Task: estimate the hybrid DFT (HSE06) result for CuRh₂W (I4/mmm, tetragonal).
Answer: DOS near EF (about ±0.2 eV) 0.347 states/eV per atom and mean magnitude of the group velocity on the Fermi surface 6.979 10⁵ m/s

Task: estimate the mBEEF result for ScGaAl2N4 (Cmmm) (-1% biaxial strain in the (100) plane).
Answer: mean atomic volume 9.2 Å^3/atom

Q: What does hybrid DFT (HSE06) give for TlScF6 (R-3)?
A: The computed band gap is 6.30 eV.

Task: estimate the BLYP result for CuMnAs (P4/nmm) (remark: not the ground state).
Answer: net magnetic moment μ 0.89 μB/atom